Simulation summary

formula & space group & case & theory & remark & quadrupole coupling eQVzz/h of ⁶⁹Ga [MHz] & net spin on the atom (in its Voronoi cell) [electrons] \\
\hline
beta-Ga2O3 & C2/m & vacancy of Ga, charge -1, spin 1, on the Ga site with 4 O at a mean 1.84 Å, about C2h symmetry, nucleus: Ga with 6 O at 1.92 to 2.09 Å, 1.97 Å from the atom with the most spin, mean of 4 alike & PBEsol on HSE06 geometries & - & 11.1 & -0.005 \\
InGaZnO4 & P2/m & O–Hf complex (O_i–Hf_In), Ga and Zn ordered in rows, charge +2, spin 1/2, on the In site with 6 O at a mean 2.19 Å, about Cs symmetry, nucleus: Ga with 5 O at 1.86 to 2.22 Å, 2.22 Å from the atom with the most spin & r2SCAN on HSE06 geometries & - & 22.2 & -0.001 \\
wurtzite GaN & - & vacancy–O complex (Va_Ga–O_N), charge 0, spin 1, about Cs symmetry, nucleus: Ga with 4 N at 1.87 to 1.99 Å, 3.3 Å from the atom with the most spin, mean of 2 alike & PBEsol on HSE06 geometries & the ground state is unsure & -20.7 & 0.001 \\